DFT results

| Formula | Space group | Method | Volume [Å³ per atom] |
|---|---|---|---|
| Hg₃Zn₃Se₄S₂ | I-42d, no. 122 | r2SCAN | 25 |
| HfMoSi | Pnma, no. 62 | r2SCAN | 16 |
| NaSr₄GdYAl(BO₃)₆ | P1, no. 1 | r2SCAN | 12 |
| GaTiV2N2 | P3m1 | r2SCAN | 11 |
| KTa₃InSb₄ | P6/mmm, no. 191 | r2SCAN | 30 |
| Hf₉Si₈N₁₆ | C2/m, no. 12 | r2SCAN | 12 |
| CuZn2AlSi2O8 | R3 | HSE06 | 12 |
| Hf₂GaGe₂Te | Cmcm, no. 63 | r2SCAN+rVV10 | 19 |
| Na₆LaSb₃ | R-3m, no. 166 | r2SCAN | 27 |
| La4Mg3O9 | Cmc21 | HSE06 | 14 |
| Ta₅Ni₆Sn₆ | Cm, no. 8 | r2SCAN | 18 |
| Ba₇I₂F₁₂ | I4/mmm, no. 139 | r2SCAN | 23 |